First-principles data

crystal & case & theory & remark & reaction energy of ligand uptake [eV] \\
\hline
HfF4(100) & reaction Hf* + F* + HCOOH(g) → Hf(HCOO)* + HF(g) at a top Hf atom (originally bonded to 6 F), 1.52 nm² cell & HSE06-D3(BJ)//r2SCAN+rVV10 & not checked against measurements & -0.47 \\
bare rutile-phase TiO2(110) slab & reaction Ti* + Htfac(g) → Ti(tfac)* + H* (on O) (tfac = trifluoroacetylacetonate) at a top Ti atom (originally bonded to 5 O), 1.15 nm² slab cell & rev-vdW-DF2//r2SCAN+rVV10 & not checked against measurements; sensitive to the slab's thickness & -1.76 \\
clean α-Al2O3(0001) & reaction AlCl3(CO)* + CO(g) → AlCl3(CO)2* at a top Al atom (originally bonded to 3 O), 1.37 nm² slab cell & rev-vdW-DF2//r2SCAN+rVV10 & not checked against measurements; a state may be metastable; the last uptake includes an O atom's return to its site & 0.14 \\
α-AlF3 (11-20) surface & reaction AlCl2* + F* + HCl(g) → AlCl3* + HF(g) at a top Al atom (originally bonded to 5 F), 1.39 nm² slab cell & ωB97M-V//r2SCAN+rVV10 & not checked against measurements; a state may be metastable & 0.96 \\